Simulation summary

| compound | system | method | remark | energy change on ligand uptake [eV] |
|---|---|---|---|---|
| m-ZrO$_2$(-111) fluorinated to 18.0 F per nm² | reaction ZrBr3* + F* + SiBr4(g) → ZrBr4* + SiFBr3(g) at a top Zr atom (originally bonded to already come out onto the surface, 6.4 Å from its site, and has 6 F), rebuilt surface geometry, in-plane cell area 1.33 nm² | rev-vdW-DF2//r2SCAN+rVV10 | not checked against measurements; a state may be metastable; includes a rearrangement of the surface; the surface has many rebuilt forms, and lower ones may exist; the surface is metastable, as it has a lower form | -0.07 |
| clean rutile TiO$_2$(110) surface | reaction Ti(CH3COO)3* + CH3COOH(g) → Ti(CH3COO)4* + H* (on O) at a top Ti atom (originally bonded to 5 O), 1.15 nm^2 surface supercell | rev-vdW-DF2//r2SCAN+rVV10 | not checked against measurements; a state may be metastable; crowded by its periodic images; sensitive to the slab's thickness | -0.60 |
| GaF$_3$(01-12) with a single extra GaF$_3$ formula unit | reaction Ga(acac)* + F* + Hacac(g) → Ga(acac)2* + HF(g) at the added Ga atom (originally bonded to 6 F), 2.01 nm^2 surface supercell | RPBE//r2SCAN+rVV10 | not checked against measurements; a state may be metastable | -0.63 |
| AlN(0001), with three F for every four top Al atoms | reaction AlCl2* + F* + HCl(g) → AlCl3* + HF(g) at a top Al atom (originally bonded to 3 N and 3 F), 1.33 nm^2 surface supercell | r2SCAN+rVV10 | not checked against measurements; the polar slab has an unscreened field | 0.05 |